Calculated properties

When Sr2OSe in #14 is calculated with r2SCAN+rVV10, the mean Bader effective charge QB of Sr is 1.51 e, the mean Bader effective charge QB of O is -1.52 e and the mean Bader effective charge QB of Se is -1.50 e.
We ran DFT-r2SCAN on Sc3Ag4Ge2Si2 in #71 and found that its mean Bader effective charge QB of Sc is 1.58 e, its mean Bader effective charge QB of Ag is -0.49 e, its mean Bader effective charge QB of Ge is -1.07 e and its mean Bader effective charge QB of Si is -0.33 e.
When Ba2CaH6 in #164 is calculated with DFT-r2SCAN, the mean Bader effective charge QB of Ba is 1.44 e, the mean Bader effective charge QB of Ca is 1.48 e and the mean Bader effective charge QB of H is -0.73 e.
When Cu3SbTe4 in #31 is calculated with r2SCAN+rVV10, the mean Bader effective charge QB of Cu is 0.20 e, the mean Bader effective charge QB of Sb is 0.48 e and the mean Bader effective charge QB of Te is -0.27 e.
When VRh2Cu in #59 is calculated with DFT-r2SCAN, the mean Bader effective charge QB of V is 1.27 e, the mean Bader effective charge QB of Rh is -0.64 e and the mean Bader effective charge QB of Cu is 0.01 e.
We ran r2SCAN+rVV10 on Rb2Y2HfS6 in #12 and found that its mean Bader effective charge QB of Rb is 0.82 e, its mean Bader effective charge QB of Y is 2.03 e, its mean Bader effective charge QB of Hf is 2.29 e and its mean Bader effective charge QB of S is -1.33 e.
When Ta2NbGe6 in #21 is calculated with DFT-r2SCAN, the mean Bader effective charge QB of Ta is 1.03 e, the mean Bader effective charge QB of Nb is 0.98 e and the mean Bader effective charge QB of Ge is -0.51 e.
When Cs3Na(CO3)2 in P-3m1 is calculated with DFT-r2SCAN, the mean Bader effective charge QB of Cs is 0.87 e, the mean Bader effective charge QB of Na is 0.92 e, the mean Bader effective charge QB of C is 2.29 e and the mean Bader effective charge QB of O is -1.35 e.
When Ba2CoWO6 in Fm-3m is calculated with r2SCAN+U, the mean Bader effective charge QB of Ba is 1.60 e, the mean Bader effective charge QB of Co is 1.44 e, the mean Bader effective charge QB of W is 3.14 e and the mean Bader effective charge QB of O is -1.30 e.
We ran r2SCAN+rVV10 on La3AuO in Cmcm and found that its mean Bader effective charge QB of La is 1.13 e, its mean Bader effective charge QB of Au is -1.93 e and its mean Bader effective charge QB of O is -1.45 e.
We ran DFT-r2SCAN on SrAgCrSe3 in #11 and found that its mean Bader effective charge QB of Ag is 0.17 e, its mean Bader effective charge QB of Sr is 1.52 e, its mean Bader effective charge QB of Cr is 1.26 e and its mean Bader effective charge QB of Se is -0.98 e.
We ran r2SCAN+rVV10 on NaLi2SbBr6 in #146 and found that its mean Bader effective charge QB of Na is 0.87 e, its mean Bader effective charge QB of Li is 0.91 e, its mean Bader effective charge QB of Sb is 1.45 e and its mean Bader effective charge QB of Br is -0.69 e.